Crystal; Space group; System; Method; Remark; Substitutional energy [eV]
AgFeS2; I-42d; Pb substituting for Ag, 1 in 16; r2SCAN+rVV10; -; 0.00
MoSe8TiW2; Pmm2, orthorhombic; Bi substitutional on Se (next to 1 Mo and 2 W), 1 in 16; mBEEF; doubtful: it includes the strain energy of another functional's geometry; 2.18
Mg2GeO4; Fd-3m; Sn substituting for Ge, 1 in 8; MACE-MPA-0+D3(BJ) (machine-learned potential); -; 0.57
Mo3Te4; R-3; N substituting for Te (3-fold site), 1 in 16; TM; doubtful: it includes the strain energy of another functional's geometry; 1.25
D03 Fe3Ga; -; In substitutional on Fe (next to 4 Fe and 4 Ga), 1 in 24; DFT (PBEsol); -; 1.60
B2 RuTi; Pm-3m, cubic; Gd substitutional on Ti, 1 in 16; DFT (PBEsol); -; 2.09
K2HgGeSe4; I-42m; I substituting for Se, 1 in 16; hybrid DFT (HSE06); -; 0.89
2H-CuO2Y; P63/mmc, hexagonal; Sb substitutional on Cu, 1 in 8; hybrid DFT (HSE06); doubtful: it includes the strain energy of another functional's geometry; 2.30